{"formula": "GaBBi2", "sg": "P-4m2, #115", "case": "under 4 GPa pressure", "xc": "PBE", "density of states within about 0.2 eV of the Fermi level [states/eV per atom]": 0.116}
{"formula": "Ga2PSb", "sg": "P3m1, #156", "xc": "PBE", "density of states within about 0.2 eV of the Fermi level [states/eV per atom]": 0.055, "shear modulus (Hill average) [GPa]": 34.21, "Young's modulus (Hill average) [GPa]": 85.11, "elastic constant C11 [GPa]": 102.3, "elastic constant C12 [GPa]": 36.19, "elastic constant C13 [GPa]": 23.00}